| crystal | case | method | remark | result |
|---|---|---|---|---|
| clean GaAs(110) | reaction Al (adatom) + Ga (top layer) → Al (top layer) + Ga (adatom) (an adatom's exchange into the top layer), 1.35 nm² cell | r²SCAN+rVV10 | not checked against measurements | reaction energy -0.57 eV |
| Si(111), with one Br on each top Si atom | etch step (*Si)2SiBr2 → the surface without it + SiBr2(g) (SiBr2 leaving; once the site has reacted with 1 HBr), 1.15 nm² cell | r²SCAN+rVV10 | not checked against measurements; includes the strain of a crowded layer; other bonds change too | reaction energy with the adsorbed products as the final state 0.38 eV |
| the reaction CH2CH* + O* → C2H2* + OH* on Ir(111) | - | rev-vdW-DF2 | not checked against measurements | reaction energy for separately adsorbed reactants and products -0.09 eV |
| a-Si<sub>3</sub>N<sub>4</sub> with 4.3 NH<sub>2</sub>/nm² and 4.3 NH/nm² | reaction N-H* + GeH4 → N-GeH3* + H2, 1.16 nm² surface unit cell | optB88-vdW//r²SCAN+rVV10 | not checked against measurements; its edge-sharing tetrahedra may be unusually reactive; one patch of a glass that a learned potential made; the slab has a lower form | reaction energy to the adsorbed products, relative to the separated reactants -0.22 eV; reaction energy from the separated reactants to the separated products -0.10 eV; gaseous product desorption energy 0.13 eV |